formula	space group	system	functional	remark	result
the reaction SiCl3OC(CH3)(CHC(CH3)(O))* → SiCl2OC(CH3)(CHC(CH3)(O))* + Cl* on Si-terminated CoSi2(111)	-	-	harmonic transition-state theory on RPBE//rev-vdW-DF2	-	log10 kb (s⁻¹ per site, unit coverages) at 300 °C -3.4; log10 of the fraction of gas-phase collisions with the surface that lead to reaction at 300 °C -23.7
amorphous SiO2 with 4.1 OH per nm²	-	reaction O-H* + Mo(PhEt)2 → O-Mo(PhEt)(PhEt·H)* (Mo(PhEt)2 = bis(ethylbenzene)molybdenum), 1.45 nm² cell, gas at 10 Pa	transition-state theory on optB88-vdW//r²SCAN+rVV10	r2SCAN+rVV10 missed its lab check on sticking probabilities; a lower path may exist; an approximate top, which may be no true saddle; one patch of a glass that a learned potential made; the product can fall back, so it assumes a further step that takes 1 s; the slab has a lower form	log10(r_net / s⁻¹) per site at 150 °C, competing reactions neglected -0.4; log10(r_net / s⁻¹) per site at 250 °C, competing reactions neglected -2.2; log10(r_net / s⁻¹) per site at 350 °C, competing reactions neglected -4.4; log10(r_net / s⁻¹) per site at 450 °C, competing reactions neglected -5.9
m-ZrO2(-111), initially bare, θ(HBr) = 5.3 nm⁻²	-	removal of one surface atom as ZrBr4(g), 1.33 nm² cell	r²SCAN+rVV10	not checked against measurements; a rebuilt layer, which a real surface needn't reach; an upper bound	removal energy at the easiest site found, with any ligands taken from the surface 7.03 eV
the gas-phase reaction Sn(NMe2)3 → Sn(NMe2)2 + NMe2	-	-	a collision-limit estimate on r²SCAN-D4//PBE0-D3(BJ)	not checked against measurements	log10 of the upper limit to the high-pressure-limit rate constant (s⁻¹) at 200 °C 9.7; log10 of the upper limit to the high-pressure-limit rate constant (s⁻¹) at 300 °C 11.3; log10 of the upper limit to the high-pressure-limit rate constant (s⁻¹) at 400 °C 12.5
an isolated pair of neutral Ti and Ru atoms	-	lowest electronic state found, classical scattering by the repulsive part of the potential, by centre-of-mass energy	scalar-relativistic LDA	not checked against measurements	momentum transfer cross-section σmt at a collision energy of 100 eV 3.48 Å²; momentum transfer cross-section σmt at a collision energy of 300 eV 2.32 Å²; momentum transfer cross-section σmt at a collision energy of 1000 eV 1.33 Å²; momentum transfer cross-section σmt at a collision energy of 3000 eV 0.681 Å²
O-site N in amorphous Ga-Zn mixed oxide ([Ga]:[Zn] = 5:1)	-	at an O site originally bonded to Ga at 1.83 Å, Ga at 1.86 Å, Ga at 1.93 Å	DD-PBE0	a learned potential made the glass; not checked against measurements, and a related check on crystals missed; a single hole may be bound too weakly; one site in one model	Ec − ε(+1/0) 2.29 eV; ε(+1/0) − Ev 2.40 eV
Cu atom inserted into amorphous TiO2	-	charge +2, mean over cells	r²SCAN	not checked against measurements; a learned potential made the glass; a lower path may be missing	energy barrier to migrate 10 Å from the most stable site 1.96 eV
CoSi (cobalt monosilicide)	P213	randomly distributed C interstitials, 6.2 per 100 lattice sites	r²SCAN on PBEsol geometries	the interstitials may not be on their most stable site; a cell changed shape, which a film might not allow; not fully relaxed	estimated relative weight of Co states in the Fermi-level PDOS 91 %; estimated relative weight of Si states in the Fermi-level PDOS 6 %; estimated relative weight of C states in the Fermi-level PDOS 3 %